Computed values

Q: What does a mean-field microkinetic model on RPBE//rev-vdW-DF2 (worse than guessing on published processes) give for thermal ALD of Cu on Cu(111) from Cu(P(CH3)3)Cp, then H2O (doses: 10 Pa for 2 s then 100 Pa for 10 s, with 5 s purges) (remark: this model missed its lab check; the precursor already loosens a ligand as it lands; the model has no sink for the precursor's carbon, so any that stays limits growth; saturation is unsure, as dense layers rebuild the surface; no growth of Cu; that may be false, as this functional puts deposition too far uphill)?
A: The net Cu atom uptake per ALD cycle at 100 °C is 0.00 atoms/nm², the net Cu atom uptake per ALD cycle at 200 °C is 0.00 atoms/nm², the net Cu atom uptake per ALD cycle at 300 °C is 0.00 atoms/nm² and the net Cu atom uptake per ALD cycle at 400 °C is 0.00 atoms/nm².